{"compound": "Ba2IrZnO6", "space_group": "Fm-3m, No. 225", "system": "(001) in-plane biaxial strain of +2%", "method": "DFT (r2SCAN)", "remark": "not the ground state", "volume [Å³ per atom]": 13.5}
{"compound": "ScRhPdCd", "space_group": "F-43m, No. 216", "method": "DFT (LDA)", "volume [Å³ per atom]": 15.8}
{"compound": "SrCaPtZn", "space_group": "F-43m, No. 216", "method": "hybrid DFT (HSE06)", "volume [Å³ per atom]": 24.9}
{"compound": "Cu2InGaSe3S", "space_group": "Cm", "method": "hybrid DFT (HSE06)", "volume [Å³ per atom]": 22.6}
{"compound": "In2AsSb", "space_group": "I-42d, No. 122", "method": "DFT (PBEsol)", "volume [Å³ per atom]": 31.3}
{"compound": "AuAg2In", "space_group": "I4/mmm, No. 139", "method": "r2SCAN+rVV10", "volume [Å³ per atom]": 18.0}
{"compound": "TaNb3Se2", "space_group": "P4mm", "system": "-3% biaxial strain in the (001) plane", "method": "rVV10", "volume [Å³ per atom]": 19.2}
{"compound": "LaSn2", "space_group": "I41/amd, No. 141", "method": "MACE-MPA-0 (machine-learned potential)", "volume [Å³ per atom]": 30.9}